Q: What does r2SCAN give for Sc₂Pd₄InSn (R-3m)?
A: The principal EFG component Vzz at the Sc site is 0.00 ×10²¹ V/m², the principal EFG component Vzz at the In site is -0.33 ×10²¹ V/m², the asymmetry parameter η of the In EFG tensor is 0.00, the unsigned quadrupole coupling constant (QCC) of In is 6.14 MHz, the highest ν_NQR(In) is 1.02 MHz and the principal EFG component Vzz at the Sn site is 0.18 ×10²¹ V/m².

Task: estimate the r2SCAN result for LiNiCr₄Se₈ (F-43m).
Answer: principal EFG component Vzz at the Li site 0.00 ×10²¹ V/m², principal EFG component Vzz at the Ni site 0.00 ×10²¹ V/m², principal EFG component Vzz at the Cr site -0.23 ×10²¹ V/m², asymmetry parameter η of the Cr EFG tensor 0.00, unsigned quadrupole coupling constant (QCC) of Cr 0.817 MHz and highest ν_NQR(Cr) 0.409 MHz

Task: estimate the r2SCAN+rVV10 result for C14H32B2MnO18 (P-1).
Answer: principal EFG component Vzz at the Mn site 2.40 ×10²¹ V/m², asymmetry parameter η of the Mn EFG tensor 0.90, unsigned quadrupole coupling constant (QCC) of Mn 19.2 MHz, highest ν_NQR(Mn) 5.16 MHz, principal EFG component Vzz at the B site 3.07 ×10²¹ V/m² and asymmetry parameter η of the B EFG tensor 0.48

Task: estimate the r2SCAN+rVV10 result for La₄GaSbN (Cmcm).
Answer: principal EFG component Vzz at the Ga site -1.06 ×10²¹ V/m², asymmetry parameter η of the Ga EFG tensor 0.30, unsigned quadrupole coupling constant (QCC) of Ga 4.40 MHz, highest ν_NQR(Ga) 2.23 MHz, principal EFG component Vzz at the Sb site -9.38 ×10²¹ V/m² and asymmetry parameter η of the Sb EFG tensor 0.33